Computed values

Crystal  Symmetry  System  Method  Remark  Result
MoW₂S₃Se₃  Cm, #8  -  HSE06@PBE  -  theoretical band-gap energy 1.29 eV
AgAlCo₄Ta₂  Cmmm, #65  -  PBEsol  -  density of states within about 0.4 eV of the Fermi energy 0.846 states/eV per atom; maximum local spin moment 0.007 μ_B
ordered In₀.₅Ga₀.₅Te  -  germanium replacing gallium (Ge_Ga) in a sheet, 11.1% Ge doping  LDA  -  theoretical largest spacing between adjacent energy levels near the Fermi level 0.622 eV; theoretical E_gap (HOMO-LUMO) 0.000 eV
(001)-oriented Cu₂Ni surface  I4/mmm, #139  thickness t = 21.1 Å  PBE  doubtful  density of states within about 0.2 eV of the Fermi energy 0.656 states/eV per atom
K2PdCl4  P4/mmm  Bi substituting for Pd, 1 in 4  SCAN  doubtful: it includes the strain energy of another functional's geometry  substitution energy 0.35 eV
ordered IrSi₀.₂₅Ge₀.₇₅  R3, #146  aluminum replacing silicon (Al_Si), 1/4 substitution  r²SCAN  doubtful: the average over energy may be far from the value at the Fermi level itself, and can even change the other way  density of states within about 0.4 eV of the Fermi energy 0.234 states/eV per atom
GaAl2PAs2  P3m1  neutral As vacancy (next to 4 Al), under +1.5% of biaxial strain in the (0001) plane (on the ordered crystal's own axes), 24-atom cell  PBE  doubtful: the moment doesn't fit the electron count, so bands are partly filled on this k-mesh  total magnetization of the cell 0.776 μ_B; maximum local spin moment 0.040 μ_B
boron nitride (BN)  -  silicon replacing nitrogen (Si_N) in a sheet, 1/16 substitution  HSE06@PBE  doubtful  ionization potential (IP) 6.04 eV
SnGeSSe₃  P3m1, #156  neutral germanium self-interstitial (Geᵢ), 24-atom host supercell, chemical potentials taken from the elemental phases  r²SCAN  doubtful: it includes the strain energy of another functional's geometry  ΔEf 0.58 eV
tetragonal strontium molybdate(VI)  -  (001) slab, thickness t = 9.1 Å  HSE06@PBE  -  electron affinity 2.90 eV
(010)-oriented YCN surface  C2/m, #12  thickness t = 7.4 Å  r²SCAN  -  surface energy 1.30 J m⁻²
Hf3Ge2  P4/mbm  (100) surface, 3.6 Å film  PET-OMat-S (machine-learned potential)  -  surface energy 2.08 J m⁻²